Simulation summary

SrZnGa (Imm2), neutral Ga vacancy, 24-atom cell | PBEsol | density of states within about 0.4 eV of the Fermi energy: 0.519 states/eV per atom
lanthanum rhodium gallium silicide (La₂Rh₃GaSi₄) (No. 115), neutral rhodium vacancy (4-fold site), 30-atom supercell | HSE12s | density of states within about 0.4 eV of the Fermi energy: 0.369 states/eV per atom
manganese telluride (Mn₅Te₆) (No. 148) | LDA | density of states within about 0.4 eV of the Fermi energy: 0.988 states/eV per atom | spin polarization P close to the Fermi level: -33.31 % | maximum local spin moment: 3.167 μ_B
yttrium iridium silicide (YIrSi) (No. 62) | r2SCAN | density of states within about 0.4 eV of the Fermi energy: 0.377 states/eV per atom
zirconium tungsten germanide (Zr₂WGe₂) (No. 127), hafnium at the zirconium position, sublattice concentration 1/12 | r²SCAN+SOC | density of states within about 0.4 eV of the Fermi energy: 0.304 states/eV per atom
cobalt germanide (Co₈Ge) (No. 139), neutral cobalt vacancy (next to 10 Co and 2 Ge), 27-atom supercell | r2SCAN | density of states within about 0.4 eV of the Fermi energy: 0.756 states/eV per atom | spin polarization P close to the Fermi level: -61.57 % | total spin magnetic moment of the cell: 40.93 μ_B | maximum local spin moment: 1.935 μ_B
intermetallic Ba₂MgAg₇ (No. 115), gold at the magnesium position, sublattice concentration 1/4 | r2SCAN | density of states within about 0.4 eV of the Fermi energy: 0.355 states/eV per atom
hafnium nickel silicide (Hf₃NiSi₃) (No. 12) | PBEsol | density of states within about 0.4 eV of the Fermi energy: 0.439 states/eV per atom
intermetallic Mg₁₄InBi (No. 123), neutral bismuth on the magnesium site (site 3 of 5), 32-atom supercell | AM05 | density of states within about 0.4 eV of the Fermi energy: 0.424 states/eV per atom
intermetallic MgScZr₂ (No. 25), neutral magnesium on the zirconium site (next to 4 Mg, 2 Sc and 6 Zr), 32-atom supercell | HSE06 | density of states within about 0.4 eV of the Fermi energy: 0.788 states/eV per atom
nickel digermanide (NiGe₂) (No. 225) | LDA | density of states within about 0.4 eV of the Fermi energy: 0.388 states/eV per atom
intermetallic Pt₄Pd₃ (No. 71), neutral platinum vacancy (next to 5 Pd and 7 Pt), 35-atom supercell | HSE06 | density of states within about 0.4 eV of the Fermi energy: 1.172 states/eV per atom
In₃Ga₃N₅As (No. 8) | LDA | density of states within about 0.4 eV of the Fermi energy: 0.085 states/eV per atom
Ta2FeB2 (P4/mbm) | HSE12s | density of states within about 0.4 eV of the Fermi energy: 0.207 states/eV per atom | spin polarization P close to the Fermi level: -7.32 % | maximum local spin moment: 3.123 μ_B
intermetallic Zr₃Ti₂Pt₃ (No. 193), neutral titanium self-interstitial, 32-atom supercell | v2-sregTM | density of states within about 0.4 eV of the Fermi energy: 1.067 states/eV per atom
MgRh2Zn3Si2 (P3m1), neutral Si vacancy (site 1 of 2), 32-atom cell | HSE12s | density of states within about 0.4 eV of the Fermi energy: 0.224 states/eV per atom
Ti2Co3Ni4Al5 (P4mm) | rSCAN | density of states within about 0.4 eV of the Fermi energy: 0.650 states/eV per atom
intermetallic Y₂Ir₃Ga (No. 194), zinc at the gallium position, sublattice concentration 1/6 | PBEsol | density of states within about 0.4 eV of the Fermi energy: 0.681 states/eV per atom
intermetallic BaPt₂Cd₄ (No. 136) | PBEsol | density of states within about 0.4 eV of the Fermi energy: 0.345 states/eV per atom
intermetallic V₆MnIn (No. 200) | SOGGA11 | density of states within about 0.4 eV of the Fermi energy: 1.029 states/eV per atom
Y₄AsSe₃ (No. 65), neutral selenium vacancy (site 2 of 2), 32-atom supercell | PBEsol | density of states within about 0.4 eV of the Fermi energy: 0.432 states/eV per atom
iron cobalt germanide (Fe₂CoGe) (No. 216), titanium at the germanium position, sublattice concentration 1/8 | PBEsol | density of states within about 0.4 eV of the Fermi energy: 0.633 states/eV per atom | spin polarization P close to the Fermi level: 0.08 % | maximum local spin moment: 2.753 μ_B
titanium tungsten silicide (Ti₂WSi₂) (No. 127) | r²SCAN+rVV10 | density of states within about 0.4 eV of the Fermi energy: 0.430 states/eV per atom
intermetallic Ti₂PtCu (No. 123), neutral carbon in an interstitial position, 32-atom supercell | PBEsol | density of states within about 0.4 eV of the Fermi energy: 0.974 states/eV per atom
intermetallic TaNb₂WCo₈ (No. 156), zirconium at the niobium position (next to 12 Co, 1 Nb and 3 W), sublattice concentration 1/6 | BEEF-vdW | density of states within about 0.4 eV of the Fermi energy: 1.506 states/eV per atom
1T-SiTe2 (P-3m1) | rev-vdW-DF2 | density of states within about 0.4 eV of the Fermi energy: 0.500 states/eV per atom
intermetallic Mo₂RhPt (No. 123), neutral boron in an interstitial position, 32-atom supercell | HISS | density of states within about 0.4 eV of the Fermi energy: 0.458 states/eV per atom
tungsten (W) (No. 223) | LDA | density of states within about 0.4 eV of the Fermi energy: 0.422 states/eV per atom
intermetallic CoIn₆ (No. 123), germanium at the indium position (site 2 of 3), sublattice concentration 1/24 | r²SCAN+SOC | density of states within about 0.4 eV of the Fermi energy: 0.577 states/eV per atom
CoNiAl6 (P-6m2) | LDA | density of states within about 0.4 eV of the Fermi energy: 0.337 states/eV per atom
ordered Sn₀.₆Si₀.₃Ge₀.₁ (No. 44) | optB86b-vdW | density of states within about 0.4 eV of the Fermi energy: 0.126 states/eV per atom
intermetallic Ni₄Cu₃Zn (No. 139), gallium at the zinc position, sublattice concentration 1/4 | HSEsol | density of states within about 0.4 eV of the Fermi energy: 0.323 states/eV per atom